First-principles data

r2SCAN+U predicts that orthorhombic Cr2HoO5 [Cmcm, orthorhombic] has a shear modulus of elasticity of 63 GPa and a Young's modulus of 167 GPa.
r2SCAN predicts that hexagonal V2NbAs3 [P-6m2, hexagonal] has a shear modulus of elasticity of 85 GPa and a Young's modulus of 207 GPa.